DFT results

BaZnS2 (R-3m) was studied in r2SCAN meta-GGA, where its formation energy equals -1.5 eV per atom.
Ni₂B (#189) was studied in HSE06 hybrid DFT (remark: doubtful: it includes the strain energy of another functional's geometry), where its formation energy equals -0.2 eV per atom. Measurements on Ni2B (tetragonal, I4/mcm) find a formation enthalpy of -63.8 kJ/mol (298 K).
Within AM05, PbCdGeO₄ (#26) (-0.8% biaxial strain parallel to (100)) is found to have a density of electronic states g(E) within roughly 0.4 eV on either side of the Fermi level of 0.125 states/eV per atom.
Within EAM (force field), PdPt₈ (#139) is found to have a V/N of 15 Å³ per atom.